First-principles data

Q: What does r2SCAN+rVV10 give for CaCd₂O₃ [No. 44]?
A: The calculated density is 5.25 g cm⁻³, the formation energy with respect to competing phases is 175 meV atom⁻¹ and the cohesive energy Ec is 4.05 eV atom⁻¹.

Q: What does DFT (r2SCAN) give for Ho2Ta2C3 [C2/m]?
A: The calculated density is 11.29 g cm⁻³, the formation energy with respect to competing phases is -9 meV atom⁻¹ and the density of states at the Fermi level is 0.42 per eV per atom.